Simulation summary

r²SCAN+rVV10 predicts that one Sb atom on free-standing monolayer 1H-MoSe2 with O in place of one Se of the upper face (where it lands from above) (remark: this method missed its lab check) has a z (mid-plane of the sheet = 0) of 4.00 angstrom. r2SCAN gives an O atom (bonded to 1 In and 2 Ga; 2.81 Å from the defect) at interstitial H (charge -1; as a hydroxyl; nearest metals Ga at 2.2 Å, In at 2.6 Å, In at 2.6 Å, Zn at 2.9 Å and In at 3.4 Å) in a-InGaZnO₄ model prepared by cooling at 270 K/ps (remark: not checked against measurements; a learned potential made the glass; it may ionize in a larger cell; metals trap two of the electrons, and in HSE06 such forms are almost never as stable as charge +1; without the cell's charged background, about 0.2 eV higher per unit of positive charge; with the core hole its sign may differ) an initial-state O 1s core-level shift (CLS) from the mean O binding energy in the defect-free film of 0.87 eV and a ΔE_B(O 1s, initial state) with respect to the same site in the defect-free cell of 0.26 eV. r²SCAN-D4//ωB97X-D3(BJ) predicts that dissociative electron attachment to gas-phase SiH(OH)₃ producing SiH(OH)₂⁻ and OH (remark: not checked against measurements) has a thermodynamic threshold (T = 0 K) of 4.62 eV. r²SCAN+rVV10 predicts that germanium substituting for selenium in a free-standing black-phosphorus-like puckered GeSe monolayer (remark: an unsure charge correction; such values missed their lab check) has a (−/2−) CTL above the VBM of 1.82 eV, a (−/2−) CTL below the CBM of -0.21 eV and an absolute (-1/-2) transition level (vacuum level = 0) of -3.17 eV. r²SCAN on r²SCAN+rVV10 geometries gives a surface Ir atom (bonded to 9 Ir, and to Ti of the adsorbate; 0.1 Å above the adsorbate-free surface's top heavy atom; one of 3 alike) beside the adsorbed product of the step TiCl3* → TiCl2* + Cl* (earlier: TiCl4 dissociates at its bond to Cl) on Ir(111) (clean surface) (coverage 0.98 per nm²) (remark: the product may have lower forms) a ground-state Bader charge of Ir of -0.35 e and a final-state Bader charge of Ir, including the core-hole charge of -0.47 e. ωB97M-V/SMD//B3LYP-D4 with no outer waters predicts that the [MoF₆(OH)]⁻ anion in water (capped octahedral, singlet) has a minimum Mo–F Wiberg bond order of 0.61, a greatest Wiberg index W(Mo–F) of 0.69 and a molybdenum–hydroxo Wiberg bond order (WBO) of 1.04. HISS gives Co at an interstitial site in wurtzite gallium(III) nitride (space group P6₃mc) (net spin 3 μB at charge +2 and 2 μB at charge +1) (remark: such values missed their lab check) a vertical PL energy, conduction band electron captured by the defect at q = +2 of 1.99 eV, an E_opt (vertical), electron photoionization to the conduction band from charge +1 of 3.32 eV, a vertical emission energy for radiative capture of a hole by the defect in charge state +1 of 0.74 eV and a vertical hole photoionization energy of the defect in charge state +2 of 2.07 eV. a mean-field microkinetic model on optB88-vdW//rev-vdW-DF2 (worse than guessing on published processes) gives thermal ALD of Ru on Ru(10-15) from RuCp2, then O2 (doses: 10 Pa for 2 s then 100 Pa for 10 s, with 5 s purges) (remark: this model missed its lab check; every site acts as a step edge in the model; the precursor already loosens a ligand as it lands; the model has no sink for the precursor's carbon, so any that stays limits growth; saturation is unsure, as dense layers rebuild the surface) a lower bound of the atomic layer deposition temperature window, scanned over 50–400 °C of 200 °C.